Relaxed structures from a DFT study of Li on Ga's site at the threading edge (a-type) dislocation in GaN (P63mc)

They can include metastable forms and reference structures, such as a clean host or a free molecule. Learned potentials proposed many of the starting structures, and made any amorphous part.

The defect in the dipole's cell (Ga339LiN340, charge -2), relaxed in r2SCAN:
680
Lattice="27.1075 0 -0.0001 1.6682 27.6389 -0.0003 0 0 10.3674" pbc="T T T"
Ga 19.458 0.178 0.002
Ga 26.213 0.346 0.007
Ga 2.519 0.531 0.004
Ga 12.689 0.501 -0.001
Ga 5.923 0.685 0.003
Ga 9.293 0.676 0.001
Ga 17.826 2.934 -0.001
Ga 21.14 2.885 0
Ga 24.465 2.938 0.001
Ga 0.731 3.088 0.003
Ga 4.15 3.285 0.002
Ga 7.615 3.455 0.002
Ga 27.405 8.527 0
Ga 3.32 8.749 0
Ga 1.491 17.192 0
Ga 4.536 17.353 0.001
Ga 7.629 17.414 0.001
Ga 10.723 17.375 0
Ga 6.044 20.154 0.001
Ga 9.203 20.167 0
Ga 20.917 22.326 0.022
Ga 4.344 22.836 0.003
Ga 7.614 22.9 0.001
Ga 22.847 25.052 0.001
Ga 26.214 25.218 -0.001
Ga 2.551 25.429 0.003
Ga 5.931 25.576 0.002
Ga 9.264 25.618 0
Li 24.878 22.55 0.093
N 18.03 8.428 1.946
N 21.16 8.368 1.945
N 24.299 8.404 1.946
N 27.409 8.538 1.947
N 14.94 8.579 1.946
N 3.329 8.768 1.941
N 11.925 8.793 1.938
N 6.15 9.17 1.893
N 9.11 9.184 1.891
N 22.704 11.149 1.932
N 19.636 11.171 1.932
N 16.605 11.328 1.937
N 25.756 11.262 1.936
N 1.641 11.501 1.939
N 13.615 11.543 1.938
N 4.577 11.802 1.926
N 10.683 11.823 1.925
N 7.629 11.932 1.921
N 21.172 13.899 1.911
N 24.204 13.967 1.919
N 18.172 14.067 1.923
N 27.172 14.241 1.934
N 15.197 14.303 1.934
N 3.042 14.493 1.936
N 12.22 14.527 1.935
N 6.088 14.642 1.935
N 9.174 14.652 1.935
N 22.678 16.612 1.877
N 19.718 16.768 1.891
N 25.598 16.969 1.923
N 16.776 17.06 1.925
N 1.483 17.209 1.94
N 13.779 17.259 1.936
N 4.534 17.363 1.942
N 7.63 17.421 1.943
N 10.726 17.385 1.941
N 21.279 19.494 1.856
N 23.938 19.665 1.89
N 18.443 19.804 1.908
N 26.919 19.907 1.942
N 15.431 19.981 1.933
N 2.903 20.063 1.943
N 12.339 20.106 1.943
N 6.046 20.152 1.948
N 9.201 20.166 1.948
N 19.452 0.161 1.972
N 22.807 0.169 1.97
N 16.084 0.278 1.966
N 26.213 0.312 1.972
N 2.522 0.5 1.969
N 12.687 0.474 1.966
N 5.925 0.666 1.972
N 9.292 0.658 1.971
N 17.823 2.918 1.964
N 21.138 2.872 1.964
N 24.464 2.92 1.965
N 0.733 3.059 1.967
N 14.476 3.05 1.964
N 4.152 3.255 1.972
N 11.074 3.253 1.97
N 7.616 3.447 1.984
N 19.521 5.618 1.957
N 22.778 5.612 1.958
N 16.257 5.704 1.959
N 26.056 5.688 1.961
N 2.276 5.85 1.966
N 12.952 5.866 1.964
N 5.692 6.126 1.977
N 9.546 6.14 1.975
N 20.922 22.343 1.973
N 17.465 22.579 1.953
N 28.108 22.663 1.965
N 4.335 22.818 1.96
N 14.142 22.763 1.952
N 7.611 22.887 1.958
N 10.871 22.868 1.955
N 22.784 25.048 1.984
N 19.366 25.14 1.966
N 26.238 25.188 1.976
N 15.956 25.346 1.96
N 2.563 25.401 1.966
N 12.591 25.525 1.962
N 5.934 25.554 1.965
N 9.264 25.6 1.964
N 24.579 22.367 2.176
Ga 22.648 18.41 2.519
Ga 19.802 18.605 2.523
Ga 26.412 21.707 2.548
Ga 19.474 2.003 2.594
Ga 22.807 2.009 2.594
Ga 16.127 2.118 2.592
Ga 26.176 2.144 2.596
Ga 2.475 2.334 2.599
Ga 12.738 2.315 2.595
Ga 5.909 2.521 2.601
Ga 9.316 2.516 2.599
Ga 21.148 4.71 2.592
Ga 17.871 4.756 2.592
Ga 24.432 4.756 2.593
Ga 0.647 4.89 2.595
Ga 14.568 4.887 2.592
Ga 4.039 5.088 2.6
Ga 11.189 5.091 2.597
Ga 7.612 5.31 2.637
Ga 22.741 7.45 2.592
Ga 16.435 7.541 2.592
Ga 19.578 7.456 2.591
Ga 25.898 7.524 2.594
Ga 1.906 7.671 2.596
Ga 13.342 7.69 2.594
Ga 4.924 7.888 2.597
Ga 10.335 7.901 2.595
Ga 21.165 10.203 2.587
Ga 24.261 10.24 2.589
Ga 18.079 10.266 2.588
Ga 15.042 10.422 2.59
Ga 27.323 10.378 2.592
Ga 3.211 10.61 2.59
Ga 12.051 10.635 2.588
Ga 6.131 10.963 2.591
Ga 9.133 10.974 2.59
Ga 19.634 12.999 2.578
Ga 22.705 12.976 2.578
Ga 25.758 13.097 2.584
Ga 16.622 13.17 2.582
Ga 1.626 13.349 2.587
Ga 13.641 13.39 2.586
Ga 4.599 13.617 2.592
Ga 10.667 13.637 2.591
Ga 7.632 13.733 2.592
Ga 21.164 15.713 2.555
Ga 24.225 15.788 2.57
Ga 18.179 15.903 2.569
Ga 27.161 16.092 2.582
Ga 15.221 16.152 2.58
Ga 3.043 16.326 2.591
Ga 12.221 16.357 2.589
Ga 6.092 16.464 2.593
Ga 9.169 16.473 2.592
Ga 25.492 18.823 2.574
Ga 16.891 18.91 2.574
Ga 1.391 19.055 2.588
Ga 13.855 19.097 2.584
Ga 4.488 19.197 2.59
Ga 10.756 19.217 2.589
Ga 7.624 19.251 2.591
Ga 22.851 21.287 2.564
Ga 19.117 21.561 2.551
Ga 15.753 21.798 2.571
Ga 2.697 21.889 2.578
Ga 12.479 21.936 2.583
Ga 5.983 21.984 2.589
Ga 9.233 21.999 2.588
Ga 21.065 24.179 2.575
Ga 24.534 24.208 2.593
Ga 17.619 24.404 2.579
Ga 27.991 24.481 2.586
Ga 4.272 24.648 2.59
Ga 14.237 24.596 2.584
Ga 7.603 24.723 2.591
Ga 10.911 24.705 2.589
Ga 22.801 26.895 2.595
Ga 19.42 26.982 2.589
Ga 26.2 27.023 2.587
Ga 2.513 27.228 2.595
Ga 16.018 27.182 2.589
Ga 5.915 27.393 2.595
Ga 9.273 27.446 2.593
Ga 12.626 27.368 2.591
Ga 7.633 8.448 2.72
N 22.721 18.33 4.436
N 16.442 7.536 4.537
N 19.579 7.457 4.539
N 22.739 7.453 4.539
N 25.893 7.525 4.539
N 1.891 7.664 4.535
N 13.362 7.677 4.534
N 4.891 7.864 4.526
N 10.371 7.873 4.524
N 7.636 8.156 4.513
N 21.164 10.192 4.529
N 24.267 10.227 4.53
N 18.071 10.25 4.529
N 15.035 10.402 4.532
N 27.334 10.359 4.532
N 3.223 10.59 4.531
N 12.042 10.613 4.529
N 6.148 10.919 4.509
N 9.119 10.931 4.508
N 19.622 12.976 4.514
N 22.711 12.956 4.515
N 16.607 13.146 4.523
N 25.781 13.069 4.521
N 1.645 13.326 4.53
N 13.624 13.364 4.529
N 4.618 13.59 4.525
N 10.653 13.611 4.524
N 7.634 13.709 4.521
N 21.156 15.677 4.482
N 24.258 15.747 4.497
N 18.168 15.878 4.506
N 15.208 16.124 4.525
N 27.174 16.072 4.526
N 3.061 16.302 4.532
N 12.21 16.336 4.53
N 6.102 16.446 4.532
N 9.167 16.456 4.531
N 19.781 18.568 4.456
N 25.5 18.827 4.521
N 16.885 18.88 4.518
N 1.413 19.029 4.535
N 13.852 19.079 4.532
N 4.503 19.183 4.539
N 7.63 19.243 4.539
N 10.756 19.206 4.538
N 22.393 21.094 4.521
N 19.061 21.577 4.534
N 26.603 21.725 4.533
N 15.741 21.802 4.54
N 2.753 21.895 4.542
N 12.478 21.941 4.545
N 6.002 21.991 4.547
N 9.239 22.005 4.547
N 17.61 24.439 4.549
N 19.473 2.031 4.559
N 22.809 2.049 4.559
N 16.124 2.146 4.557
N 26.185 2.197 4.557
N 12.734 2.347 4.56
N 2.483 2.377 4.562
N 5.914 2.549 4.571
N 9.314 2.54 4.57
N 21.147 4.73 4.551
N 17.872 4.773 4.551
N 24.431 4.781 4.552
N 0.646 4.921 4.554
N 14.572 4.906 4.552
N 4.039 5.118 4.563
N 11.194 5.116 4.562
N 7.617 5.323 4.596
N 21.063 24.206 4.563
N 24.596 24.359 4.581
N 28.028 24.541 4.556
N 14.232 24.62 4.55
N 4.29 24.679 4.555
N 7.611 24.744 4.554
N 10.911 24.724 4.552
N 22.805 26.933 4.57
N 19.416 27.012 4.56
N 26.222 27.114 4.554
N 16.011 27.217 4.555
N 2.529 27.282 4.559
N 5.926 27.428 4.561
N 12.621 27.397 4.558
N 9.275 27.471 4.56
Ga 22.686 16.601 5.135
Ga 19.736 16.775 5.146
Ga 21.337 19.457 5.068
Ga 20.924 22.324 5.15
Ga 19.464 0.171 5.187
Ga 22.813 0.194 5.192
Ga 16.092 0.296 5.183
Ga 26.221 0.359 5.191
Ga 2.522 0.535 5.188
Ga 12.69 0.5 5.183
Ga 5.924 0.686 5.186
Ga 9.293 0.676 5.184
Ga 17.828 2.931 5.183
Ga 21.141 2.887 5.185
Ga 24.465 2.942 5.186
Ga 0.732 3.091 5.186
Ga 14.481 3.07 5.182
Ga 4.151 3.287 5.185
Ga 11.075 3.281 5.182
Ga 7.615 3.455 5.185
Ga 19.524 5.624 5.181
Ga 22.777 5.621 5.181
Ga 16.265 5.709 5.178
Ga 26.051 5.7 5.181
Ga 2.268 5.863 5.177
Ga 12.962 5.872 5.174
Ga 5.691 6.151 5.174
Ga 9.543 6.164 5.171
Ga 18.032 8.421 5.18
Ga 21.161 8.366 5.18
Ga 24.297 8.401 5.181
Ga 27.405 8.528 5.183
Ga 14.947 8.563 5.181
Ga 3.32 8.75 5.184
Ga 11.936 8.769 5.181
Ga 6.182 9.115 5.163
Ga 9.082 9.128 5.162
Ga 22.707 11.143 5.176
Ga 19.632 11.163 5.176
Ga 16.6 11.314 5.177
Ga 25.765 11.252 5.18
Ga 1.649 11.486 5.18
Ga 13.609 11.522 5.178
Ga 4.596 11.777 5.178
Ga 10.666 11.796 5.177
Ga 7.63 11.909 5.177
Ga 21.171 13.893 5.164
Ga 24.219 13.957 5.171
Ga 18.168 14.059 5.167
Ga 27.182 14.233 5.175
Ga 15.189 14.283 5.174
Ga 3.055 14.477 5.182
Ga 12.208 14.507 5.18
Ga 6.094 14.629 5.183
Ga 9.168 14.638 5.182
Ga 16.781 17.041 5.166
Ga 25.592 16.975 5.17
Ga 1.487 17.2 5.182
Ga 13.778 17.242 5.178
Ga 4.536 17.354 5.185
Ga 7.629 17.414 5.185
Ga 10.723 17.375 5.183
Ga 23.886 19.65 5.214
Ga 18.493 19.777 5.156
Ga 26.919 19.914 5.192
Ga 15.455 19.969 5.174
Ga 2.899 20.064 5.188
Ga 12.349 20.102 5.181
Ga 6.044 20.154 5.186
Ga 9.203 20.167 5.184
Ga 17.477 22.592 5.16
Ga 28.187 22.704 5.192
Ga 4.345 22.837 5.184
Ga 14.152 22.775 5.175
Ga 7.613 22.9 5.183
Ga 10.876 22.879 5.181
Ga 19.388 25.147 5.183
Ga 22.813 25.053 5.21
Ga 26.287 25.293 5.214
Ga 2.567 25.441 5.19
Ga 15.967 25.369 5.179
Ga 12.595 25.544 5.181
Ga 5.933 25.577 5.186
Ga 9.265 25.618 5.184
Ga 25.085 22.65 5.307
N 22.678 16.586 7.047
N 21.279 19.447 6.998
N 16.086 0.274 7.149
N 12.687 0.475 7.149
N 17.825 2.915 7.147
N 21.137 2.872 7.148
N 24.464 2.921 7.15
N 14.477 3.049 7.148
N 19.521 5.617 7.141
N 22.777 5.612 7.141
N 16.257 5.703 7.143
N 26.057 5.689 7.144
N 2.278 5.853 7.149
N 12.953 5.865 7.147
N 18.03 8.428 7.129
N 21.16 8.367 7.129
N 24.299 8.404 7.13
N 27.409 8.539 7.131
N 14.94 8.578 7.13
N 3.329 8.77 7.124
N 11.926 8.792 7.122
N 6.151 9.171 7.076
N 9.11 9.184 7.074
N 22.704 11.149 7.116
N 19.635 11.17 7.116
N 16.606 11.329 7.121
N 25.756 11.262 7.12
N 1.64 11.504 7.123
N 13.615 11.543 7.122
N 4.577 11.802 7.11
N 10.683 11.823 7.108
N 7.63 11.932 7.105
N 21.171 13.896 7.094
N 24.206 13.965 7.102
N 18.174 14.068 7.106
N 27.169 14.249 7.118
N 15.197 14.302 7.117
N 3.042 14.492 7.119
N 12.221 14.526 7.118
N 6.088 14.641 7.119
N 9.174 14.651 7.119
N 19.724 16.774 7.075
N 25.588 16.994 7.11
N 16.777 17.059 7.108
N 1.485 17.208 7.12
N 13.779 17.258 7.12
N 4.536 17.361 7.126
N 7.631 17.42 7.126
N 10.726 17.384 7.125
N 23.895 19.728 7.123
N 18.44 19.802 7.092
N 26.937 19.913 7.116
N 15.428 19.982 7.116
N 2.912 20.064 7.131
N 12.339 20.107 7.127
N 6.051 20.151 7.132
N 9.203 20.166 7.131
N 20.84 22.319 7.127
N 24.954 22.519 7.135
N 17.436 22.587 7.125
N 28.203 22.685 7.136
N 4.362 22.823 7.139
N 14.135 22.765 7.134
N 7.619 22.888 7.14
N 10.872 22.869 7.138
N 15.954 25.349 7.143
N 2.585 25.417 7.149
N 12.591 25.527 7.145
N 5.942 25.558 7.148
N 9.266 25.602 7.147
N 19.457 0.152 7.153
N 22.811 0.167 7.158
N 26.228 0.333 7.152
N 2.529 0.508 7.152
N 5.928 0.668 7.156
N 9.293 0.659 7.155
N 0.738 3.067 7.15
N 4.155 3.258 7.155
N 11.074 3.254 7.153
N 7.617 3.449 7.168
N 5.694 6.127 7.161
N 9.547 6.14 7.159
N 22.789 25.017 7.167
N 19.369 25.126 7.152
N 26.301 25.249 7.161
Ga 21.161 15.705 7.744
Ga 22.68 18.354 7.695
Ga 19.784 18.598 7.72
Ga 19.024 21.573 7.749
Ga 19.475 1.997 7.778
Ga 22.805 2.009 7.781
Ga 16.128 2.115 7.776
Ga 26.182 2.157 7.784
Ga 2.479 2.339 7.784
Ga 12.738 2.315 7.779
Ga 5.91 2.522 7.785
Ga 9.316 2.517 7.783
Ga 21.147 4.709 7.777
Ga 17.871 4.754 7.776
Ga 24.431 4.757 7.778
Ga 0.649 4.895 7.78
Ga 14.569 4.886 7.775
Ga 4.041 5.09 7.784
Ga 11.19 5.092 7.781
Ga 7.612 5.311 7.821
Ga 22.74 7.45 7.775
Ga 16.435 7.54 7.776
Ga 19.578 7.456 7.775
Ga 25.898 7.525 7.777
Ga 1.907 7.673 7.78
Ga 13.342 7.69 7.777
Ga 4.924 7.889 7.781
Ga 10.335 7.901 7.778
Ga 21.165 10.202 7.77
Ga 24.261 10.24 7.773
Ga 18.079 10.265 7.772
Ga 15.043 10.423 7.773
Ga 27.323 10.378 7.776
Ga 3.211 10.612 7.774
Ga 12.051 10.635 7.772
Ga 6.131 10.963 7.775
Ga 9.133 10.974 7.773
Ga 19.633 12.997 7.762
Ga 22.706 12.976 7.761
Ga 25.759 13.096 7.768
Ga 16.623 13.171 7.766
Ga 1.624 13.353 7.77
Ga 13.641 13.39 7.769
Ga 4.598 13.617 7.776
Ga 10.667 13.637 7.774
Ga 7.632 13.732 7.776
Ga 24.233 15.783 7.754
Ga 18.18 15.904 7.752
Ga 27.155 16.105 7.764
Ga 15.221 16.151 7.765
Ga 3.043 16.324 7.776
Ga 12.222 16.356 7.773
Ga 6.093 16.462 7.777
Ga 9.17 16.472 7.776
Ga 16.883 18.907 7.759
Ga 25.481 18.871 7.764
Ga 1.398 19.049 7.779
Ga 13.853 19.096 7.768
Ga 4.495 19.193 7.777
Ga 7.626 19.25 7.775
Ga 10.757 19.216 7.773
Ga 22.231 20.995 7.752
Ga 26.572 21.724 7.824
Ga 15.734 21.799 7.758
Ga 2.744 21.893 7.782
Ga 12.476 21.936 7.767
Ga 5.997 21.984 7.774
Ga 9.237 21.999 7.772
Ga 21.066 24.161 7.775
Ga 24.596 24.239 7.845
Ga 17.611 24.409 7.766
Ga 28.021 24.497 7.783
Ga 14.235 24.597 7.768
Ga 4.283 24.652 7.777
Ga 7.608 24.724 7.775
Ga 10.911 24.706 7.773
Ga 22.805 26.88 7.789
Ga 19.424 26.975 7.774
Ga 26.221 27.052 7.799
Ga 2.521 27.24 7.782
Ga 16.017 27.183 7.773
Ga 5.919 27.397 7.779
Ga 9.274 27.447 7.777
Ga 12.625 27.369 7.775
Ga 7.634 8.448 7.904
N 22.694 18.317 9.607
N 19.772 18.562 9.639
N 19.467 2.038 9.742
N 22.809 2.048 9.744
N 16.122 2.147 9.74
N 26.186 2.193 9.745
N 12.734 2.347 9.743
N 2.483 2.375 9.747
N 21.147 4.73 9.735
N 17.87 4.776 9.734
N 24.432 4.78 9.736
N 0.646 4.919 9.738
N 14.572 4.906 9.736
N 4.039 5.117 9.748
N 11.193 5.117 9.745
N 16.441 7.537 9.721
N 19.578 7.457 9.722
N 22.739 7.452 9.723
N 25.893 7.524 9.722
N 1.891 7.663 9.719
N 13.361 7.677 9.717
N 4.892 7.863 9.71
N 10.371 7.873 9.708
N 7.637 8.155 9.697
N 18.071 10.25 9.713
N 21.163 10.191 9.712
N 24.267 10.226 9.714
N 15.035 10.402 9.715
N 27.334 10.357 9.716
N 3.224 10.589 9.714
N 12.042 10.613 9.713
N 6.149 10.918 9.693
N 9.12 10.931 9.691
N 19.622 12.975 9.698
N 22.711 12.954 9.698
N 16.606 13.145 9.706
N 25.78 13.066 9.705
N 1.647 13.322 9.713
N 13.624 13.364 9.713
N 4.62 13.587 9.709
N 10.653 13.611 9.708
N 7.635 13.709 9.705
N 21.156 15.675 9.669
N 24.255 15.743 9.681
N 18.164 15.874 9.687
N 15.206 16.123 9.708
N 27.178 16.064 9.707
N 3.066 16.293 9.716
N 12.21 16.335 9.714
N 6.103 16.444 9.716
N 9.167 16.456 9.715
N 25.511 18.807 9.697
N 16.879 18.878 9.7
N 1.423 19.006 9.721
N 13.849 19.079 9.716
N 4.507 19.18 9.723
N 7.631 19.242 9.723
N 10.756 19.206 9.721
N 22.269 21.051 9.693
N 19.033 21.579 9.724
N 26.646 21.684 9.737
N 15.733 21.803 9.726
N 2.766 21.899 9.74
N 12.476 21.941 9.729
N 6.007 21.991 9.733
N 9.24 22.005 9.731
N 21.057 24.202 9.747
N 17.605 24.44 9.734
N 24.562 24.411 9.744
N 28.02 24.535 9.746
N 14.231 24.621 9.734
N 4.289 24.68 9.741
N 7.611 24.744 9.738
N 10.911 24.724 9.736
N 19.412 27.014 9.743
N 16.009 27.218 9.739
N 2.529 27.279 9.746
N 5.926 27.428 9.745
N 12.62 27.397 9.742
N 9.275 27.471 9.744
N 5.914 2.549 9.755
N 9.314 2.54 9.753
N 7.617 5.323 9.78
N 22.785 26.956 9.753
N 26.227 27.104 9.758
Ga 6.183 9.114 10.347
Ga 9.082 9.128 10.345
Ga 21.17 13.891 10.35
Ga 22.687 16.599 10.334
Ga 19.73 16.77 10.332
Ga 25.598 16.966 10.348
Ga 21.317 19.425 10.343
Ga 18.485 19.777 10.344
Ga 22.812 0.183 10.366
Ga 16.09 0.297 10.366
Ga 14.48 3.071 10.365
Ga 11.075 3.282 10.366
Ga 19.524 5.624 10.364
Ga 22.777 5.62 10.365
Ga 16.264 5.71 10.362
Ga 26.051 5.699 10.364
Ga 2.268 5.862 10.361
Ga 12.961 5.872 10.357
Ga 5.69 6.15 10.358
Ga 9.543 6.164 10.355
Ga 18.032 8.421 10.364
Ga 21.161 8.365 10.364
Ga 24.297 8.4 10.365
Ga 14.947 8.564 10.365
Ga 11.936 8.77 10.365
Ga 22.707 11.142 10.36
Ga 19.632 11.162 10.36
Ga 16.6 11.313 10.361
Ga 25.765 11.25 10.364
Ga 1.65 11.484 10.363
Ga 13.608 11.522 10.362
Ga 4.597 11.775 10.362
Ga 10.666 11.796 10.361
Ga 7.63 11.909 10.361
Ga 24.218 13.954 10.356
Ga 18.167 14.057 10.352
Ga 27.183 14.229 10.358
Ga 15.188 14.282 10.358
Ga 3.057 14.473 10.366
Ga 12.208 14.507 10.364
Ga 6.094 14.628 10.366
Ga 9.168 14.638 10.366
Ga 16.78 17.04 10.351
Ga 13.778 17.242 10.362
Ga 23.889 19.62 10.351
Ga 26.924 19.924 10.364
Ga 15.452 19.969 10.359
Ga 2.896 20.064 10.365
Ga 12.348 20.102 10.365
Ga 17.468 22.594 10.359
Ga 28.132 22.68 10.366
Ga 14.149 22.776 10.361
Ga 10.875 22.88 10.365
Ga 19.39 25.146 10.363
Ga 15.966 25.37 10.364
Ga 12.594 25.545 10.365
